Computed values

crystal  system  functional  remark  result
a Si dangling bond (backed by three C) with added F near the interface of nitrided SiO2 on the polar faces of 4H-SiC  0.7 Å into the 4H-SiC from interface 1, the Si face, (0001), of 4H-SiC against nitrided SiO2  HSE06  one site in one model; the site was built around H, so may be tight; a lower structure may be missing; not checked against measurements  ΔE<sub>rxn</sub> of passivation by atom exchange with molecular F<sub>2</sub> (< 0 if exothermic, mid-gap Fermi level in 4H-SiC) -5.62 eV; passivation reaction energy (negative if exothermic) from HF, releasing 1/2 H2 (Fermi level at mid-gap of 4H-SiC) -2.72 eV
C dangling bond with three Si neighbors and an added F atom near the 4H-SiC(0001)/Al<sub>2</sub>O<sub>3</sub> interface  1.0 Å into the 4H-SiC from its (000-1) carbon-face interface with Al<sub>2</sub>O<sub>3</sub> (interface 2)  r²SCAN  one site in one model; the site was built around H, so may be tight; a lower structure may be missing; not checked against measurements  ΔE<sub>rxn</sub> of passivation by atom exchange with molecular F<sub>2</sub> (< 0 if exothermic, mid-gap Fermi level in 4H-SiC) -4.61 eV; passivation reaction energy (negative if exothermic) from HF, releasing 1/2 H2 (Fermi level at mid-gap of 4H-SiC) -1.79 eV
O-deficient site (V_O) with added F close to the a-HfO<sub>2</sub>/a-InGa<sub>3</sub>Zn<sub>2</sub>O<sub>8</sub> interface  depth in a-InGa<sub>3</sub>Zn<sub>2</sub>O<sub>8</sub> = 6.3 Å, relative to interface 1  r²SCAN  one site in one model; a nearby site is lower; a lower state of another sort isn't counted; a lower structure may be missing; includes a wider rearrangement of the stack; not checked against measurements  reaction energy of passivation with F<sub>2</sub> as the atomic reservoir, E<sub>F</sub> at midgap of amorphous InGa<sub>3</sub>Zn<sub>2</sub>O<sub>8</sub> (negative if exothermic) -4.78 eV; passivation reaction energy with HF as source and 1/2 H<sub>2</sub> as by-product, E<sub>F</sub> at mid-gap of amorphous InGa<sub>3</sub>Zn<sub>2</sub>O<sub>8</sub> (negative if exothermic) -1.97 eV
O-deficient site (V_O) with added F close to the a-SiO<sub>2</sub>/a-InGaZnO<sub>4</sub> interface  depth in a-SiO<sub>2</sub> = 0.3 Å, relative to interface 1  HSE06  one site in one model; a nearby site is lower; a lower state of another sort isn't counted; not checked against measurements  reaction energy of passivation with F<sub>2</sub> as the atomic reservoir, E<sub>F</sub> at midgap of amorphous InGaZnO<sub>4</sub> (negative if exothermic) -4.06 eV; passivation reaction energy with HF as source and 1/2 H<sub>2</sub> as by-product, E<sub>F</sub> at mid-gap of amorphous InGaZnO<sub>4</sub> (negative if exothermic) -1.15 eV
O vacancy with added F near the interface of HfO2/SiO2 on Si0.75Ge0.25(001) strained to Si  in a-SiO<sub>2</sub>, 0.1 Å from Si<sub>0.75</sub>Ge<sub>0.25</sub>/SiO<sub>2</sub> interface 1 at the top Si<sub>0.75</sub>Ge<sub>0.25</sub>(001) surface  HSE06  one site in one model; not checked against measurements  passivation reaction energy relative to F<sub>2</sub> molecules, with the Fermi level at Si<sub>0.75</sub>Ge<sub>0.25</sub> midgap (negative if exothermic) -3.22 eV; passivation reaction energy (negative if exothermic) from HF, releasing 1/2 H2 (Fermi level at mid-gap of Si0.75Ge0.25) -0.32 eV
nitrided SiO<sub>2</sub>/Si(001)  Si dangling bond (backed by three Si, a model of the Pb1 centre) with added F near the interface, 0.6 Å from interface 2 on the Si side  r²SCAN  one site in one model; the site was built around H, so may be tight; a lower structure may be missing; not checked against measurements  defect passivation energy with chemical potentials set by F<sub>2</sub> molecules (Fermi energy at Si midgap, negative if exothermic) -4.96 eV; passivation energy with HF, releasing 1/2 H<sub>2</sub> (negative if exothermic, Fermi level at Si midgap) -2.14 eV
an O vacancy with added F near the interface of amorphous HfO2 on amorphous InGaZn4O7  0.1 Å into the amorphous InGaZn4O7 from interface 2  HISS  one site in one model; a lower structure may be missing; not checked against measurements  reaction energy of passivation with F<sub>2</sub> as the atomic reservoir, E<sub>F</sub> at midgap of amorphous InGaZn<sub>4</sub>O<sub>7</sub> (negative if exothermic) -3.36 eV; passivation reaction energy with HF as source and 1/2 H<sub>2</sub> as by-product, E<sub>F</sub> at mid-gap of amorphous InGaZn<sub>4</sub>O<sub>7</sub> (negative if exothermic) -0.32 eV
O-deficient site (V_O) with added F close to the a-Al<sub>2</sub>O<sub>3</sub>/a-InGaZn<sub>4</sub>O<sub>7</sub> interface  depth in a-InGaZn<sub>4</sub>O<sub>7</sub> = 1.0 Å, relative to interface 1  r²SCAN  one site in one model; a lower structure may be missing; not checked against measurements  reaction energy of passivation with F<sub>2</sub> as the atomic reservoir, E<sub>F</sub> at midgap of amorphous InGaZn<sub>4</sub>O<sub>7</sub> (negative if exothermic) -4.06 eV; passivation reaction energy with HF as source and 1/2 H<sub>2</sub> as by-product, E<sub>F</sub> at mid-gap of amorphous InGaZn<sub>4</sub>O<sub>7</sub> (negative if exothermic) -1.24 eV
C_O + F near the interface of amorphous Al<sub>2</sub>O<sub>3</sub> on amorphous InGaZnO<sub>4</sub>  depth in a-InGaZnO<sub>4</sub> = 1.2 Å, relative to interface 1  HSE06  one site in one model; includes a wider rearrangement of the stack; a nearby site is lower; a lower state of another sort isn't counted; not checked against measurements  reaction energy of passivation with F<sub>2</sub> as the atomic reservoir, E<sub>F</sub> at midgap of amorphous InGaZnO<sub>4</sub> (negative if exothermic) -1.65 eV; passivation reaction energy with HF as source and 1/2 H<sub>2</sub> as by-product, E<sub>F</sub> at mid-gap of amorphous InGaZnO<sub>4</sub> (negative if exothermic) 1.26 eV
a Ge dangling bond (backed by two Ge and one O) with added F near the interface of HfO2 on Ge(001)  0.3 Å into the Ge from interface 2, the lower (001) face of Ge against HfO2  HSE06  one site in one model; the site was built around H, so may be tight; a lower structure may be missing; not checked against measurements  defect passivation energy with chemical potentials set by F<sub>2</sub> molecules (Fermi energy at Ge midgap, negative if exothermic) -3.26 eV; passivation energy with HF, releasing 1/2 H<sub>2</sub> (negative if exothermic, Fermi level at Ge midgap) -0.35 eV
near-interfacial (V_O + F) defect in the a-Al<sub>2</sub>O<sub>3</sub>/bixbyite In<sub>2</sub>O<sub>3</sub>(001) heterostructure  depth in a-Al<sub>2</sub>O<sub>3</sub> = 0.1 Å, relative to interface 1  HISS  one site in one model; a nearby site is lower; a lower state of another sort isn't counted; a lower structure may be missing; not checked against measurements  passivation energy (negative if exothermic) referenced to molecular F<sub>2</sub>, for E<sub>F</sub> at mid-gap in bixbyite In<sub>2</sub>O<sub>3</sub> -3.59 eV; passivation reaction energy (negative if exothermic) from HF, releasing 1/2 H2 (Fermi level at mid-gap of bixbyite In2O3) -0.55 eV
an O vacancy with added F near the interface of SiO2 on the polar faces of GaN  0.7 Å into the amorphous SiO2 from interface 1, the Ga face, (0001), of GaN against SiO2  HSE06  one site in one model; not checked against measurements  passivation reaction energy relative to F<sub>2</sub> molecules, with the Fermi level at GaN midgap (negative if exothermic) -5.43 eV; passivation reaction energy (negative if exothermic) from HF, releasing 1/2 H2 (Fermi level at mid-gap of GaN) -2.52 eV
O vacancy with added 2 F near the interface of HfO2 on Si(001)  0.3 Å into the amorphous HfO2 from interface 1, the upper (001) face of Si against HfO2  HSE06  one site in one model; the defect moves or rebonds away from this site; a nearby site is lower; not checked against measurements  defect passivation energy with chemical potentials set by F<sub>2</sub> molecules (Fermi energy at Si midgap, negative if exothermic) -8.13 eV; passivation reaction energy (negative if exothermic) from 2 HF, releasing H2 (Fermi level at mid-gap of Si) -2.32 eV
C_O + F near the interface of amorphous HfO<sub>2</sub> on amorphous In<sub>2</sub>O<sub>3</sub>  depth in a-In<sub>2</sub>O<sub>3</sub> = 6.4 Å, relative to interface 1  HSE06  one site in one model; includes a wider rearrangement of the stack; an unsure charge correction; not checked against measurements  reaction energy of passivation with F<sub>2</sub> as the atomic reservoir, E<sub>F</sub> at midgap of amorphous In<sub>2</sub>O<sub>3</sub> (negative if exothermic) 0.34 eV; passivation reaction energy with HF as source and 1/2 H<sub>2</sub> as by-product, E<sub>F</sub> at mid-gap of amorphous In<sub>2</sub>O<sub>3</sub> (negative if exothermic) 3.24 eV
an O vacancy with added 2 F near the interface of amorphous Al2O3 on amorphous In3GaZn2O8  5.2 Å into the amorphous Al2O3 from interface 1  r²SCAN  one site in one model; a nearby site is lower; a lower state of another sort isn't counted; a lower structure may be missing; not checked against measurements  reaction energy of passivation with F<sub>2</sub> as the atomic reservoir, E<sub>F</sub> at midgap of amorphous In<sub>3</sub>GaZn<sub>2</sub>O<sub>8</sub> (negative if exothermic) -6.78 eV; passivation reaction energy (negative if exothermic) from 2 HF, releasing H<sub>2</sub>, Fermi level at mid-gap of amorphous In<sub>3</sub>GaZn<sub>2</sub>O<sub>8</sub> -1.15 eV
regular Si-Si bond with added 2 F near the interface of Si4O5N2 on Si(001)  1.0 Å from interface 1 on the Si side  r²SCAN  one site in one model; not checked against measurements  defect passivation energy with chemical potentials set by F<sub>2</sub> molecules (Fermi energy at Si midgap, negative if exothermic) -7.85 eV; passivation reaction energy (negative if exothermic) from 2 HF, releasing H2 (Fermi level at mid-gap of Si) -2.22 eV
a Si dangling bond (backed by two Si and one O) with added F near the interface of HfO2/SiO2 on Si(001) (model 2)  0.6 Å into the Si from interface 4, the lower (001) face of Si against SiO2  HISS  one site in one model; the site was built around H, so may be tight; a lower structure may be missing; not checked against measurements  defect passivation energy with chemical potentials set by F<sub>2</sub> molecules (Fermi energy at Si midgap, negative if exothermic) -5.66 eV; passivation energy with HF, releasing 1/2 H<sub>2</sub> (negative if exothermic, Fermi level at Si midgap) -2.62 eV
Si DB (Ge, O and Si back bonds) + F near the interface of HfO<sub>2</sub>/SiO<sub>2</sub> with Si<sub>0.5</sub>Ge<sub>0.5</sub>(001) pseudomorphic to Si  0.6 Å deep in Si<sub>0.5</sub>Ge<sub>0.5</sub>, from interface 1 at its top (001) face bordering SiO<sub>2</sub>  r²SCAN  one site in one model; the site was built around H, so may be tight; a lower structure may be missing; not checked against measurements  passivation reaction energy relative to F<sub>2</sub> molecules, with the Fermi level at Si<sub>0.5</sub>Ge<sub>0.5</sub> midgap (negative if exothermic) -5.30 eV; passivation reaction energy (negative if exothermic) from HF, releasing 1/2 H2 (Fermi level at mid-gap of Si0.5Ge0.5) -2.48 eV
O-deficient site (V_O) with added F close to the a-HfO<sub>2</sub>/a-In<sub>3</sub>GaZn<sub>2</sub>O<sub>8</sub> interface  depth in a-In<sub>3</sub>GaZn<sub>2</sub>O<sub>8</sub> = 0.5 Å, relative to interface 1  HSE06  one site in one model; a lower structure may be missing; not checked against measurements  reaction energy of passivation with F<sub>2</sub> as the atomic reservoir, E<sub>F</sub> at midgap of amorphous In<sub>3</sub>GaZn<sub>2</sub>O<sub>8</sub> (negative if exothermic) -4.14 eV; passivation reaction energy with HF as source and 1/2 H<sub>2</sub> as by-product, E<sub>F</sub> at mid-gap of amorphous In<sub>3</sub>GaZn<sub>2</sub>O<sub>8</sub> (negative if exothermic) -1.24 eV
dangling bond on a Ge atom back-bonded to three Ge atoms, with F added, near the interface between Al<sub>2</sub>O<sub>3</sub> and Ge(001)  0.3 Å deep in Ge, interface 1, top Al<sub>2</sub>O<sub>3</sub>/Ge(001) interface  HSE06  one site in one model; includes a wider rearrangement of the stack; the site was built around H, so may be tight; a lower structure may be missing; the passivant also bonds to other atoms; not checked against measurements  defect passivation energy with chemical potentials set by F<sub>2</sub> molecules (Fermi energy at Ge midgap, negative if exothermic) -3.10 eV; passivation energy with HF, releasing 1/2 H<sub>2</sub> (negative if exothermic, Fermi level at Ge midgap) -0.19 eV
an O vacancy with added 2 F near the interface of orthorhombic Hf0.5Zr0.5O2(100) on amorphous SiO2  0.3 Å into the orthorhombic Hf0.5Zr0.5O2 from interface 1  r²SCAN  one site in one model; not checked against measurements  passivation reaction energy (negative if exothermic) exchanging atoms with F2 molecules (Fermi level at mid-gap of orthorhombic Hf0.5Zr0.5O2) -7.66 eV; passivation reaction energy (negative if exothermic) from 2 HF, releasing H2 (Fermi level at mid-gap of orthorhombic Hf0.5Zr0.5O2) -2.02 eV